Calculated properties

bare Co(0001), reaction Ru(EtCp)2 → Ru(EtCp)* + EtCp* (Ru(EtCp)2 = bis(ethylcyclopentadienyl)ruthenium) at a full inhibitor layer of (dimethylamino)trimethylsilane (bound by SiMe3(NMe2) → SiC5H14N* + ½ H2; 2.0 per nm²), less one molecule per cell,, 1.47 nm² cell, gas at 10 Pa by transition-state theory on r2SCAN+rVV10 (remark: not checked against measurements; from a constrained structure, not a true saddle; the product can fall back, so it assumes a further step that takes 1 s; with estimated vibrations) -> log10 of the net rate per site in s⁻¹, ignoring competing reactions (150 °C) 2.1, log10 of the net rate per site in s⁻¹, ignoring competing reactions (250 °C) 1.6, log10 of the net rate per site in s⁻¹, ignoring competing reactions (350 °C) 0.3
amorphous Si3N4 with 4.3 NH2 and 4.3 NH per nm², reaction [C2H2N3]* + Mo(CO)6 → [C2H2N3]Mo(CO)5* + CO at a full inhibitor layer of 1,2,4-triazole (bound by triazole + NH2* → C2H2N3* + NH3; 3.4 per nm²), less one molecule per cell,, 1.16 nm² cell, gas at 10 Pa by transition-state theory on ωB97M-V//r2SCAN+rVV10 (remark: not checked against measurements; its edge-sharing tetrahedra may be unusually reactive; one patch of a glass that a learned potential made; the slab has a lower form; with estimated vibrations) -> log10 of the net rate per site in s⁻¹, ignoring competing reactions (150 °C) -6.2, log10 of the net rate per site in s⁻¹, ignoring competing reactions (250 °C) -4.9, log10 of the net rate per site in s⁻¹, ignoring competing reactions (350 °C) -4.1
clean Mo(110) surface, reaction [O]* + Mo(CO)6 → [O]Mo(CO)5* + CO at a full inhibitor layer of butanoic acid (bound by nPrCOOH → C4H7O* + O* + ½ H2; 3.9 per nm²), 1.54 nm² cell, gas at 10 Pa by transition-state theory on r2SCAN+rVV10 (remark: not checked against measurements; an unconfirmed saddle; the separated products may be too high; with estimated vibrations) -> log10 of the net rate per site in s⁻¹, ignoring competing reactions (150 °C) -16.4, log10 of the net rate per site in s⁻¹, ignoring competing reactions (250 °C) -14.0, log10 of the net rate per site in s⁻¹, ignoring competing reactions (350 °C) -12.3
clean W(110) surface, reaction Si(OH)(OtBu)3 → C12H27O4Si* + H* (by C-H scission; Si(OH)(OtBu)3 = tris(tert-butoxy)(hydroxy)silane), 1.13 nm² cell, gas at 10 Pa by transition-state theory on rev-vdW-DF2//r2SCAN+rVV10 (remark: this method missed its lab check on sticking probabilities; assumes that the H is carried off; crowded by its periodic images; the adsorbed molecule has a nearly broken bond; with estimated vibrations) -> log10 of the net rate per site in s⁻¹, ignoring competing reactions (150 °C) 4.2, log10 of the net rate per site in s⁻¹, ignoring competing reactions (250 °C) 4.2, log10 of the net rate per site in s⁻¹, ignoring competing reactions (350 °C) 4.1, log10 of the net rate per site in s⁻¹, ignoring competing reactions (450 °C) 3.9
amorphous SiO2 with 4.1 OH per nm², reaction [C2H3O2]* + HfCp(NMe2)3 → NMe2* + [C2H3O2]Hf(C5H5)(NMe2)2 (HfCp(NMe2)3 = (cyclopentadienyl)tris(dimethylamido)hafnium) at a full inhibitor layer of acetic acid (bound by AcOH + OH* → C2H3O2* + H2O; 3.4 per nm²), 1.45 nm² cell, gas at 10 Pa by transition-state theory on HSE06-D3(BJ)//r2SCAN+rVV10 (remark: not checked against measurements; an unconfirmed saddle; one patch of a glass that a learned potential made; the separated products may be too high; the slab has a lower form; with estimated vibrations) -> log10 of the net rate per site in s⁻¹, ignoring competing reactions (150 °C) -10.9, log10 of the net rate per site in s⁻¹, ignoring competing reactions (250 °C) -9.8, log10 of the net rate per site in s⁻¹, ignoring competing reactions (350 °C) -9.0
AlN(0001) with a mixed 3:1 NH2:NH3 termination, one group on every top Al atom, reaction N-H* + Ru(EtCp)(NC4H4) → N-Ru(NC4H4)* + EtCpH (Ru(EtCp)(NC4H4) = (ethylcyclopentadienyl)(pyrrolyl)ruthenium), 1.00 nm² cell, gas at 10 Pa by transition-state theory on HSE06-D3(BJ)//r2SCAN+rVV10 (remark: r2SCAN+rVV10 missed its lab check on sticking probabilities; a higher saddle may lie on the way; a lower path may exist; a structure isn't fully relaxed; crowded by its periodic images; the polar slab has an unscreened field; with estimated vibrations) -> log10 of the net rate per site in s⁻¹, ignoring competing reactions (150 °C) -23.3, log10 of the net rate per site in s⁻¹, ignoring competing reactions (250 °C) -18.9, log10 of the net rate per site in s⁻¹, ignoring competing reactions (350 °C) -15.9, log10 of the net rate per site in s⁻¹, ignoring competing reactions (450 °C) -13.7
clean Ru(0001) surface, reaction Ru(EtCp)2 → C14H17Ru* + H* (by C-H scission; Ru(EtCp)2 = bis(ethylcyclopentadienyl)ruthenium) at a full inhibitor layer of aniline (bound by aniline → C6H6N* + ½ H2; 1.9 per nm²), less one molecule per cell,, 1.57 nm² cell, gas at 10 Pa by transition-state theory on r2SCAN+rVV10 (remark: not checked against measurements; assumes that the H is carried off; with estimated vibrations) -> log10 of the net rate per site in s⁻¹, ignoring competing reactions (150 °C) 4.2, log10 of the net rate per site in s⁻¹, ignoring competing reactions (250 °C) 4.1, log10 of the net rate per site in s⁻¹, ignoring competing reactions (350 °C) 4.1
a-TiO2 slab with 4.1 surface OH per nm², reaction Mo(MeCp)(CO)2(NO) → Mo(CO)2(NO)* + MeCp* (Mo(MeCp)(CO)2(NO) = dicarbonyl(methylcyclopentadienyl)(nitrosyl)molybdenum), 1.46 nm² cell, gas at 10 Pa by transition-state theory on optB88-vdW//r2SCAN+rVV10 (remark: r2SCAN+rVV10 missed its lab check on sticking probabilities; a lower path may exist; one patch of a glass that a learned potential made; the product can fall back, so it assumes a further step that takes 1 s; the saddle may be that of another motion; with estimated vibrations) -> log10 of the net rate per site in s⁻¹, ignoring competing reactions (150 °C) -10.3, log10 of the net rate per site in s⁻¹, ignoring competing reactions (250 °C) -10.6, log10 of the net rate per site in s⁻¹, ignoring competing reactions (350 °C) -11.2, log10 of the net rate per site in s⁻¹, ignoring competing reactions (450 °C) -11.7
TiN(100) (clean surface), reaction C6H9* + H2O → hexyne + OH* at a full inhibitor layer of 3-hexyne (bound by hexyne → C6H9* + ½ H2; 2.8 per nm²), 1.78 nm² cell, gas at 10 Pa by transition-state theory on r2SCAN+rVV10 (remark: this method missed its lab check on layers' densities and losses; the loss may only thin the layer) -> log10 of the net rate per site in s⁻¹, ignoring competing reactions (150 °C) 4.3, log10 of the net rate per site in s⁻¹, ignoring competing reactions (250 °C) 4.7, log10 of the net rate per site in s⁻¹, ignoring competing reactions (350 °C) 4.6, log10 of the net rate per site in s⁻¹, ignoring competing reactions (450 °C) 4.5
amorphous HfO2 with 6.7 OH per nm², reaction O-H* + MoO2Cl2 → O-MoO2Cl* + HCl at a full inhibitor layer of acetylacetone (enol) (bound by Hacac + OH* → C5H7O2* + H2O; 3.3 per nm²), less one molecule per cell,, 1.19 nm² cell, gas at 10 Pa by transition-state theory on rev-vdW-DF2//r2SCAN+rVV10 (remark: not checked against measurements; from a constrained structure, not a true saddle; one patch of a glass that a learned potential made; the products lie above the transition state; with estimated vibrations) -> log10 of the net rate per site in s⁻¹, ignoring competing reactions (250 °C) 3.3, log10 of the net rate per site in s⁻¹, ignoring competing reactions (400 °C) 2.9, log10 of the net rate per site in s⁻¹, ignoring competing reactions (550 °C) 2.5
clean Cu(111) surface, reaction [C4H9S]* + AlMe3 → Me* + [C4H9S]AlMe2 (AlMe3 = trimethylaluminium) at a full inhibitor layer of butanethiol (bound by BuSH → C4H9S* + ½ H2; 6.1 per nm²), 1.48 nm² cell, gas at 10 Pa by transition-state theory on optB88-vdW//r2SCAN+rVV10 (remark: not checked against measurements; a higher saddle may lie on the way; from a constrained structure, not a true saddle; with estimated vibrations) -> log10 of the net rate per site in s⁻¹, ignoring competing reactions (150 °C) -28.9, log10 of the net rate per site in s⁻¹, ignoring competing reactions (250 °C) -23.5, log10 of the net rate per site in s⁻¹, ignoring competing reactions (350 °C) -19.7
a-Al2O3 slab with 7.2 surface OH per nm², reaction [C2H3O2]* + HfCl4 → Cl* + [C2H3O2]HfCl3* at a full inhibitor layer of acetic acid (bound by AcOH + OH* → C2H3O2* + H2O; 5.4 per nm²), 1.11 nm² cell, gas at 10 Pa by transition-state theory on HSE06-D3(BJ)//r2SCAN+rVV10 (remark: not checked against measurements; one patch of a glass that a learned potential made; the product can fall back, so it assumes a further step that takes 1 s; the reference layer relaxed to a lower form; the slab has a lower form; with estimated vibrations) -> log10 of the net rate per site in s⁻¹, ignoring competing reactions (150 °C) -25.5, log10 of the net rate per site in s⁻¹, ignoring competing reactions (250 °C) -20.6, log10 of the net rate per site in s⁻¹, ignoring competing reactions (350 °C) -17.9
OH-terminated hexagonal La2O3(0001) at a coverage of 10.0 OH nm⁻², reaction OH* + BuSH → SBu* + H2O (BuSH = butanethiol), 1.20 nm² cell, gas at 10 Pa by transition-state theory on rev-vdW-DF2//r2SCAN+rVV10 (remark: this method missed its lab check on sticking probabilities; an upper limit; includes a rearrangement of the surface; no saddle was found; the slab has a lower form; the surface has many forms, and lower ones may exist) -> log10 of the net rate per site in s⁻¹, ignoring competing reactions (150 °C) 4.1, log10 of the net rate per site in s⁻¹, ignoring competing reactions (250 °C) 3.8, log10 of the net rate per site in s⁻¹, ignoring competing reactions (350 °C) 3.6, log10 of the net rate per site in s⁻¹, ignoring competing reactions (450 °C) 3.5